First-principles data

Task: estimate the r2SCAN result for Ca2RhIrSi2 (Ibam).
Answer: distance between the nearest iridium and silicon atoms 2.41 Å, distance between the nearest rhodium and silicon atoms 2.43 Å and distance between the nearest calcium and rhodium atoms 3.08 Å

Q: What does r2SCAN give for Y₃Rh₉Si₂Bi₃ (P6̄2m)?
A: The distance between the nearest rhodium and silicon atoms is 2.42 Å, the distance between the nearest rhodium and bismuth atoms is 2.77 Å and the distance between the nearest yttrium and rhodium atoms is 2.91 Å.